Calculated properties

15R-barium manganese trioxide | r2SCAN+U shifted to the HSE06 gap | onset of direct absorption at 1 per μm: 3.72 eV | theoretical onset above band gap: 0.17 eV | onset of direct absorption at 10 per μm: 3.79 eV | direct absorption at 589 nm: 0.00 per μm | efficiency of an ideal solar cell 0.5 μm thick by direct absorption: 0.5 %
KTlPtF6 (space group P-31c, #163) | r2SCAN shifted to the HSE06 gap | onset of direct absorption at 1 per μm: 4.32 eV | theoretical onset above band gap: 0.16 eV | onset of direct absorption at 10 per μm: 4.52 eV | direct absorption at 589 nm: 0.00 per μm | efficiency of an ideal solar cell 0.5 μm thick by direct absorption: 0.0 %
LaBiO3 (space group R3c, #161) | r2SCAN shifted to the HSE06 gap with spin–orbit coupling | onset of direct absorption at 1 per μm: 4.00 eV | theoretical onset above band gap: 0.08 eV | onset of direct absorption at 10 per μm: 4.05 eV | direct absorption at 589 nm: 0.00 per μm | efficiency of an ideal solar cell 0.5 μm thick by direct absorption: 0.0 %
SrUO2N (space group I4/mcm, #140) | r2SCAN shifted to the HSE06 gap | onset of direct absorption at 1 per μm: 3.71 eV | theoretical onset above band gap: 0.41 eV | onset of direct absorption at 10 per μm: 5.27 eV | direct absorption at 589 nm: 0.00 per μm | efficiency of an ideal solar cell 0.5 μm thick by direct absorption: 0.6 %
La2OSeF2 (space group R-3m) | r2SCAN shifted to the HSE06 gap | onset of direct absorption at 1 per μm: 4.14 eV | theoretical onset above band gap: 0.37 eV | onset of direct absorption at 10 per μm: 4.56 eV | direct absorption at 589 nm: 0.00 per μm | efficiency of an ideal solar cell 0.5 μm thick by direct absorption: 0.0 %
CsDyMnS3 (space group Cmcm, #63) | r2SCAN+rVV10 shifted to the HSE06 gap (remark: 4f levels left out) | onset of direct absorption at 1 per μm: 3.32 eV | theoretical onset above band gap: 0.19 eV | onset of direct absorption at 10 per μm: 3.82 eV | direct absorption at 589 nm: 0.00 per μm | efficiency of an ideal solar cell 0.5 μm thick by direct absorption: 2.2 %
C10H12N4O5S2Zn (space group C2/c, #15) | r2SCAN+rVV10 shifted to the HSE06 gap | onset of direct absorption at 1 per μm: 4.55 eV | theoretical onset above band gap: 0.03 eV | onset of direct absorption at 10 per μm: 4.58 eV | direct absorption at 589 nm: 0.00 per μm | efficiency of an ideal solar cell 0.5 μm thick by direct absorption: 0.0 %
K2Cu5(OH)4Cl8·2H2O (space group Pc) | r2SCAN shifted to the HSE06 gap | onset of direct absorption at 1 per μm: 3.12 eV | theoretical onset above band gap: 0.14 eV | onset of direct absorption at 10 per μm: 3.22 eV | direct absorption at 589 nm: 0.00 per μm | efficiency of an ideal solar cell 0.5 μm thick by direct absorption: 3.3 %
RbK2Tb(PO4)2 (space group P-3m1) | r2SCAN shifted to the HSE06 gap (remark: 4f levels left out) | onset of direct absorption at 1 per μm: 7.05 eV | theoretical onset above band gap: 0.36 eV | onset of direct absorption at 10 per μm: 7.61 eV | direct absorption at 589 nm: 0.00 per μm | efficiency of an ideal solar cell 0.5 μm thick by direct absorption: 0.0 %
Sr2SeAt2 (space group P-3m1, #164) | r2SCAN shifted to the HSE06 gap with spin–orbit coupling | onset of direct absorption at 1 per μm: 3.04 eV | theoretical onset above band gap: 0.42 eV | onset of direct absorption at 10 per μm: 3.37 eV | direct absorption at 589 nm: 0.00 per μm | efficiency of an ideal solar cell 0.5 μm thick by direct absorption: 3.8 %
Rb3Mn2Br7 (space group I4/mmm, #139) | r2SCAN+U+rVV10 shifted to the HSE06 gap | onset of direct absorption at 1 per μm: 4.82 eV | theoretical onset above band gap: 0.38 eV | onset of direct absorption at 10 per μm: 5.08 eV | direct absorption at 589 nm: 0.00 per μm | efficiency of an ideal solar cell 0.5 μm thick by direct absorption: 0.0 %
Fr2LiAl3F12 (space group R-3m, #166) | r2SCAN shifted to the HSE06 gap | onset of direct absorption at 1 per μm: 9.30 eV | theoretical onset above band gap: 0.02 eV | onset of direct absorption at 10 per μm: 10.31 eV | direct absorption at 589 nm: 0.00 per μm | efficiency of an ideal solar cell 0.5 μm thick by direct absorption: 0.0 %